Computed values

Calculations on iodine-doped In₂O₃ (Ia-3) containing 4.8×10²⁰ cm⁻³ of substitutional I_O (1.04% of that sublattice) (periodic array of neutral dopants, at the undoped r2SCAN lattice, no spin-orbit coupling) with DFT-r2SCAN (remark: the same calculation in HSE06 missed its lab check) yield a calculated change in the band gap (undoped host with as many electrons in jellium) of -0.009 eV, a rise of the absorption edge (undoped host with as many electrons in jellium) of 0.846 eV, an optical effective mass (undoped host with as many electrons in jellium) of 0.329 m_e and a unscreened plasma energy (undoped host with as many electrons in jellium) of 1.41 eV.
Calculations on V-substituted Ge (Fd-3m, dopant site fraction 3.12%, dopant density 1.4×10²¹ cm⁻³) (periodic array of neutral dopants, at the undoped r2SCAN lattice, no spin-orbit coupling, conduction band edge taken at L) with HSE06 on r²SCAN geometries (remark: this method missed its lab check; the band edge that is followed isn't the host's outermost in this method) yield a calculated change in the band gap (undoped host with as many holes in jellium) of -0.017 eV.